First-principles data

At the HISS level, the (100) face of tetragonal SrIrNiSb2 (space group P4/nmm, no. 129) (film 11.4 angstroms in thickness) shows a calculated E_g of 0.00 eV.

According to HISS+SOC, the (110) face of monoclinic Ba2Nb2O7 (space group C2/m, no. 12) (film 18.6 angstroms in thickness) has a calculated E_g of 6.30 eV.

At the HSE06 hybrid DFT level, the (100) face of tetragonal SrAu2Zn2 (space group I4/mmm, no. 139) (film 8.4 angstroms in thickness) shows a calculated E_g of 0.00 eV.

At the HSE12 level, VNi3 (space group Pmmn) shows a calculated E_g of 0.00 eV.

According to r²SCAN+SOC, tetragonal LuCuAs2 (space group P4/nmm, no. 129) has a calculated E_g of 0.00 eV.

According to PBEsol+DMFT, the (010) face of monoclinic Sc2V2O7 (space group C2/m, no. 12) (film 8.9 angstroms in thickness) (remark: doubtful: the cells may differ in a second way, such as a distortion that only some of them made, so their differences needn't come from the stated change) has a calculated E_g of 0.00 eV.

According to r2SCAN meta-GGA, orthorhombic SrMg2In6 (space group Immm, no. 71) has a calculated E_g of 0.00 eV.

According to r²SCAN+D3(BJ), a two-dimensional structure of monoclinic V2Sn3Se10 (space group C2/m, no. 12) (2L) has a calculated E_g of 0.00 eV.